Simulation summary

- Si on C's site near the interface of SiO2 on 4H-SiC(1-100), 0.7 Å into the 4H-SiC from interface 1, at a site bonded to 4 Si: r²SCAN (remark: one site in one model; includes a wider rearrangement of the stack; a charge may be bound only by the small cell; the same calculation in HSE06 missed its lab check) effective correlation energy U (charge +1) 0.16 eV